First-principles data

When orthorhombic In4As3P (Pmm2, No. 25) (start: r²SCAN) is calculated with G0W0 from r2SCAN, the lowest direct E_g^QP (G0W0 from r2SCAN) is 0.57 eV and the ΔE_g (direct minus fundamental, G0W0 from r²SCAN) is 0.00 eV. When rhombohedral CdGaSbTe (R3m, No. 160) (start: r²SCAN) is calculated with G0W0 from r2SCAN, the lowest direct E_g^QP (G0W0 from r2SCAN) is 0.61 eV and the ΔE_g (direct minus fundamental, G0W0 from r²SCAN) is 0.00 eV. We ran G0W0 from r2SCAN on tetragonal AgIn2SbTe2 (I-4m2, No. 119) (start: r²SCAN) and found that its lowest direct E_g^QP (G0W0 from r2SCAN) is 0.42 eV and its ΔE_g (direct minus fundamental, G0W0 from r²SCAN) is 0.00 eV. When wolframite-type scandium tantalate (start: r²SCAN) is calculated with G0W0 from r2SCAN, the lowest direct E_g^QP (G0W0 from r2SCAN) is 6.32 eV and the ΔE_g (direct minus fundamental, G0W0 from r²SCAN) is 0.00 eV. We ran G0W0 from r2SCAN on Zn3SeS2 (Cc) (start: r²SCAN) and found that its lowest direct E_g^QP (G0W0 from r2SCAN) is 3.31 eV and its ΔE_g (direct minus fundamental, G0W0 from r²SCAN) is 0.00 eV. When tetragonal GaTiTaO6 (P42nm, No. 102) (start: r²SCAN) is calculated with G0W0 from r2SCAN, the lowest direct E_g^QP (G0W0 from r2SCAN) is 3.79 eV and the ΔE_g (direct minus fundamental, G0W0 from r²SCAN) is 0.00 eV. When trigonal GeSi3O8 (P3221, No. 154) (start: r²SCAN) is calculated with G0W0 from r2SCAN, the lowest direct E_g^QP (G0W0 from r2SCAN) is 8.89 eV and the ΔE_g (direct minus fundamental, G0W0 from r²SCAN) is 0.04 eV. When rhombohedral magnesium zirconate (R3c, No. 161) (start: r²SCAN) is calculated with G0W0 from r2SCAN, the lowest direct E_g^QP (G0W0 from r2SCAN) is 7.22 eV and the ΔE_g (direct minus fundamental, G0W0 from r²SCAN) is 0.00 eV.